Crystal, Symmetry, Case, Functional, Remark, Result
monoclinic Al6WTi, "C2/m, no. 12", "uniaxial ε_[100] = +1%, ε⊥ = 0", PBEsol, -, "density of states within about 0.2 eV of the Fermi level 0.241 states/eV per atom; energy relative to the unstrained cell 1.207 meV/atom; uniaxial stress, positive in tension 2.615 GPa"
orthorhombic GeSiC, "Ima2, no. 46", at 9 GPa, LDA, -, density of states within about 0.2 eV of the Fermi level 0.358 states/eV per atom
tetragonal AlRh6Zr, "P4/mmm, no. 123", ε_biax = -2% in the (001) plane, PBEsol, -, "density of states within about 0.2 eV of the Fermi level 0.824 states/eV per atom; energy relative to the unstrained cell 11.01 meV/atom; mean in-plane stress, positive in tension -6.178 GPa"
1T-PtSe2, P-3m1, +5.4% shear strain between [1-100] and [11-20], OFR2, -, density of states within about 0.2 eV of the Fermi level 0.191 states/eV per atom; mean Fermi velocity 3.597 10⁵ m/s
tetragonal NiLaAs2, "P4/nmm, no. 129", ε_biax = +2% in the (001) plane, SCAN+rVV10, -, density of states within about 0.2 eV of the Fermi level 0.638 states/eV per atom
hexagonal In3AuPt2Gd3, "P-62m, no. 189", -, r2SCAN, -, density of states within about 0.2 eV of the Fermi level 0.519 states/eV per atom; spin polarisation near the Fermi level -18.73 %; largest spin moment on one atom 7.124 μB
trigonal PtSnNbS6, "P3m1, no. 156", at 4 GPa, TM, -, density of states within about 0.2 eV of the Fermi level 0.264 states/eV per atom
Pb2PtO2F2, I4/mmm, on the lattice of Ba2PtO2F2, r2SCAN, -, density of states within about 0.2 eV of the Fermi level 0.390 states/eV per atom
orthorhombic MoW5Nb, "Fmm2, no. 42", "(001)-plane biaxial strain: +2.25%, cell clamped out of plane", HSE03, -, density of states within about 0.2 eV of the Fermi level 0.358 states/eV per atom
hexagonal AlZn2Ni, "P6_3/mmc, no. 194", cell parameters taken from PtZn2Al, r2SCAN, -, density of states within about 0.2 eV of the Fermi level 0.263 states/eV per atom
Zr4GaSnC2, P-6m2, -, LDA, -, density of states within about 0.2 eV of the Fermi level 0.306 states/eV per atom
cubic Fe, "Fm-3m, no. 225", uniaxial strain ∥ [111]: +1%, PBEsol, -, "density of states within about 0.2 eV of the Fermi level 1.647 states/eV per atom; mean Fermi velocity 3.741 10⁵ m/s; spin polarisation near the Fermi level -8.72 %; uniaxial stress, positive in tension 5.845 GPa"
triclinic BiHfCa2O6, "P-1, no. 2", cell parameters taken from Ba2HfBiO6, LDA, -, density of states within about 0.2 eV of the Fermi level 0.345 states/eV per atom
cubic Cs2SbF6, "Fm-3m, no. 225", -, r²SCAN+rVV10, "doubtful: the average over energy may be far from the value at the Fermi level itself, and can even change the other way", density of states within about 0.2 eV of the Fermi level 0.508 states/eV per atom
tetragonal Zn3Au5, "P4/mmm, no. 123", ε_biax = +1% in the (001) plane, MS-PBEl, -, density of states within about 0.2 eV of the Fermi level 0.231 states/eV per atom
Sr4CaZn, P4/mmm, -, AM05, -, density of states within about 0.2 eV of the Fermi level 0.925 states/eV per atom
rhombohedral SnCd4O5, "R3m, no. 160", at 8 GPa, PBEsol, -, density of states within about 0.2 eV of the Fermi level 0.115 states/eV per atom
tetragonal Ru4RhHf5, "P4/mmm, no. 123", ε_biax = +1% in the (001) plane, PBEsol, doubtful, density of states within about 0.2 eV of the Fermi level 0.383 states/eV per atom
NbW2Ge2Si4, Fmm2, -, HSE12+SOC, -, density of states within about 0.2 eV of the Fermi level 0.223 states/eV per atom
orthorhombic Ga2ZnCu, "Cmcm, no. 63", "(010)-plane biaxial strain: -3%, cell clamped out of plane", PBEsol, -, "density of states within about 0.2 eV of the Fermi level 0.254 states/eV per atom; energy relative to the unstrained cell 18.45 meV/atom; mean in-plane stress, positive in tension -6.758 GPa"
Ta7Ni, Im-3m, +2.25% biaxial strain in the (110) plane, LDA, -, density of states within about 0.2 eV of the Fermi level 1.029 states/eV per atom
tetragonal AlCoIrMn, "P4/nmm, no. 129", -, MS-B86bl, -, density of states within about 0.2 eV of the Fermi level 0.626 states/eV per atom; spin polarisation near the Fermi level 72.85 %; largest spin moment on one atom 3.164 μB
cubic TaPdF6, "Fm-3m, no. 225", -, SCAN, "doubtful: the average over energy may be far from the value at the Fermi level itself, and can even change the other way", density of states within about 0.2 eV of the Fermi level 1.086 states/eV per atom
orthorhombic VPbS3, "Cmc2_1, no. 36", cell parameters taken from BaVS3, PBEsol, -, density of states within about 0.2 eV of the Fermi level 0.453 states/eV per atom; spin polarisation near the Fermi level 69.84 %; largest spin moment on one atom 0.674 μB
tetragonal AlZn2Hf5, "I4/mmm, no. 139", cell parameters taken from Ti5Zn2Al, BEEF-vdW, -, density of states within about 0.2 eV of the Fermi level 0.718 states/eV per atom
tetragonal Ni2TaAl, "P4/mmm, no. 123", -, PBEsol, -, density of states within about 0.2 eV of the Fermi level 0.651 states/eV per atom; mean Fermi velocity 4.996 10⁵ m/s; shear modulus (Hill average) 85.03 GPa; Young's modulus (Hill average) 223.6 GPa; elastic constant C11 269.2 GPa; elastic constant C12 168.6 GPa
Pt2Pb5, R-3m, -, optB88-vdW, -, density of states within about 0.2 eV of the Fermi level 0.508 states/eV per atom
Sc4BiSe3, I4/mmm, -, PBEsol, -, density of states within about 0.2 eV of the Fermi level 0.526 states/eV per atom; shear modulus (Hill average) 41.31 GPa; Young's modulus (Hill average) 106.0 GPa; elastic constant C11 193.6 GPa; elastic constant C12 23.82 GPa; elastic constant C13 24.30 GPa
orthorhombic Ga2HgZnBa, "Imm2, no. 44", -, r2SCAN, -, density of states within about 0.2 eV of the Fermi level 0.391 states/eV per atom; shear modulus (Hill average) 28.48 GPa; Young's modulus (Hill average) 71.91 GPa; Poisson's ratio (Hill average) 0.263; longitudinal speed of sound in a polycrystal 3.403 km/s; transverse speed of sound in a polycrystal 1.931 km/s
cubic Cr3Ge, "Pm-3n, no. 223", uniaxial strain ∥ [111]: +1%, M06-SX, -, density of states within about 0.2 eV of the Fermi level 0.403 states/eV per atom
orthorhombic TlZr5, "Amm2, no. 38", -, AM05, -, density of states within about 0.2 eV of the Fermi level 1.200 states/eV per atom
rhombohedral WAu2Se, "R-3m, no. 166", -, rVV10, -, density of states within about 0.2 eV of the Fermi level 1.318 states/eV per atom; mean Fermi velocity 2.464 10⁵ m/s